At the ωB97M-V//ωB97X-D3(BJ) level, the gas-phase dissociative electron attachment e⁻ + GaH2(NHtBu) → GaH2⁻ + NHtBu (remark: not checked against measurements) shows a thermochemical threshold energy at 0 K of 2.52 eV.
At the CCSD(T)//ωB97X-D3(BJ) level, the reaction TaH2Cl2(g) + e⁻ → TaH2Cl⁻(g) + Cl(g) (remark: not checked against measurements; a ground state's spin is unsure) shows a thermochemical threshold energy at 0 K of 3.97 eV.
According to PBE0-D3(BJ)//ωB97X-D3(BJ), the gas-phase dissociative electron attachment e⁻ + MoCp2Cl2 → MoCpCl2 + Cp⁻ (remark: not checked against measurements) has a thermochemical threshold energy at 0 K of 0.72 eV.
At the B2GP-PLYP-D3(BJ)//ωB97X-D3(BJ) level, the TaCl3 + O⁺ + 2e⁻ channel in the electron ionization of gas-phase TaOCl3 (remark: not checked against measurements; a ground state's spin is unsure) shows a thermochemical threshold energy at 0 K of 21.97 eV.
At the B2GP-PLYP-D3(BJ)//ωB97X-D3(BJ) level, the gas-phase dissociative electron attachment e⁻ + SnH2(OMe) → SnH(OMe)⁻ + H (remark: not checked against measurements) shows a thermochemical threshold energy at 0 K of 0.52 eV.
According to B2GP-PLYP-D3(BJ)//ωB97X-D3(BJ), the dipolar dissociation (DD) channel e⁻ + GaOF → O⁻ + [GaF]⁺ + e⁻ (gas phase) (remark: not checked against measurements) has a thermochemical threshold energy at 0 K of 12.03 eV.
At the PBE0-D3(BJ)//ωB97X-D3(BJ) level, the VO2 + F⁺ + 2e⁻ channel in the electron ionization of gas-phase VO2F (remark: not checked against measurements) shows a thermochemical threshold energy at 0 K of 22.92 eV.
According to r2SCAN-D4//ωB97X-D3(BJ), the dipolar dissociation (DD) channel e⁻ + SbOCl → Cl⁻ + [SbO]⁺ + e⁻ (gas phase) (remark: not checked against measurements) has a thermochemical threshold energy at 0 K of 8.12 eV.
At the PBE0-D3(BJ)//ωB97X-D3(BJ) level, the reaction SiCl2(C2H4)(g) + e⁻ → SiCl(C2H4)(g) + Cl⁻(g) (remark: not checked against measurements) shows a thermochemical threshold energy at 0 K of 0.99 eV.
At the r2SCAN-D4//ωB97X-D3(BJ) level, the gas-phase ion-pair formation e⁻ + MoCp(allyl)(CO)2 → MoCp(allyl)(CO)⁻ + CO⁺ + e⁻ (remark: not checked against measurements) shows a thermochemical threshold energy at 0 K of 14.76 eV.
According to B2GP-PLYP-D3(BJ)//ωB97X-D3(BJ), the gas-phase dissociative ionization e⁻ + Si(SiMe3)F3 → SiF3⁺ + SiMe3 + 2 e⁻ (remark: not checked against measurements) has a thermochemical threshold energy at 0 K of 12.81 eV.
At the PBE0-D3(BJ)//ωB97X-D3(BJ) level, the dipolar dissociation (DD) channel e⁻ + LaCl3(OH2) → Cl⁻ + [LaCl2(OH2)]⁺ + e⁻ (gas phase) (remark: not checked against measurements) shows a thermochemical threshold energy at 0 K of 7.22 eV.